{"formula": "ErFeB4", "sg": "Pbam", "xc": "r2SCAN meta-GGA", "nearest neighbours (B–B) [Å]": 1.70, "nearest neighbours (Fe–B) [Å]": 2.22, "nearest neighbours (Er–B) [Å]": 2.56}
{"formula": "ordered Mg₀.₅Zn₀.₅", "sg": "Pmma, orthorhombic", "xc": "r2SCAN meta-GGA", "field gradient Vzz (Mg) [×10²¹ V/m²]": 0.14, "field gradient's asymmetry (Mg)": 0.12, "quadrupole coupling size (Mg) [MHz]": 0.674, "highest NQR line (Mg) [MHz]": 0.202, "field gradient Vzz (Zn) [×10²¹ V/m²]": 1.27, "field gradient's asymmetry (Zn)": 0.42}